Calculated properties

Formula  Symmetry  System  Method  Remark  Result  observed
zinc blende InP  -  uniaxially strained by -0.75% along [110]  GLLB-SC  -  hole effective mass mh* harmonically averaged over directions 0.175 m_e  unstrained InP (F-43m): hole mass 0.64 m_e
orthorhombic TaVO₄  Cmc2₁  -  DFT-PBEsol  doubtful: the gap is so narrow that the bands may be inverted  hole effective mass mh* harmonically averaged over directions 2.397 m_e  -
rhombohedral GaIn₅N₆  R3  -  DFT (r2SCAN)  doubtful: the gap is so narrow that the bands may be inverted  hole effective mass mh* harmonically averaged over directions 0.136 m_e  -
orthorhombic Ge₂N₂O  Cmc2₁  -  DFT (LDA)  -  hole effective mass mh* harmonically averaged over directions 1.786 m_e  -
tetragonal PVO₄  I4₁/a  -  PBE+U  doubtful  hole effective mass mh* harmonically averaged over directions 7.515 m_e  -
monoclinic ordered GeS₀.₂₅Se₀.₇₅  Cc  -  DFT-PBE  -  hole effective mass mh* harmonically averaged over directions 0.692 m_e  -
tetragonal CdK₂F₂Br₂  P4/mmm  -  DFT (LDA)  -  hole effective mass mh* harmonically averaged over directions 0.752 m_e  -
orthorhombic BeBrCl  Ima2  uniaxially strained by +2% along [001], zero transverse strain  DFT (LDA)  doubtful  hole effective mass mh* harmonically averaged over directions 4.006 m_e  -
24R-SiC  R3m  +3% biaxial strain in the (0001) plane  SCAN  -  hole effective mass mh* harmonically averaged over directions 0.491 m_e  unstrained SiC (4H, P63mc): hole mass 1 m_e (density-of-states)
monoclinic ordered SnS₀.₂₅Se₀.₇₅  Pm  uniaxially strained by +2% along [001], zero transverse strain  DFT-PBE  doubtful  hole effective mass mh* harmonically averaged over directions 0.374 m_e  -
orthorhombic MoW₃Se₄Te₄  Pmm2  -  GLLB-SC  doubtful  hole effective mass mh* harmonically averaged over directions 0.533 m_e  -
cubic CsGeCl₃  -  -  DFT-PBEsol  -  hole effective mass mh* harmonically averaged over directions 0.056 m_e; polycrystalline shear modulus in the Voigt-Reuss-Hill approximation 17.10 GPa; Young's modulus (Voigt–Reuss–Hill average) 43.46 GPa; C11 67.99 GPa; C12 13.43 GPa  -